DFT results

crystal; symmetry; method; result
orthorhombic MoAl; Pmma; HSE; lowest optical phonon at the zone centre (negative if imaginary) -38.39 cm⁻¹
tetragonal MgScTi; I4mm; GGA-PBEsol; "lowest optical phonon at the zone centre (negative if imaginary) 191.5 cm⁻¹; resistivity from phonons at 300 K (in the basal plane) 29.53 μΩ cm; resistivity from phonons at 300 K (along c) 54.60 μΩ cm; electron-phonon coupling constant λ 0.256; electrons' mean free path at 300 K 8.805 nm"